DFT results

[DFT (r2SCAN)] BaSrO2 [P4/mmm]: shear modulus = 46 GPa, E-modulus = 116 GPa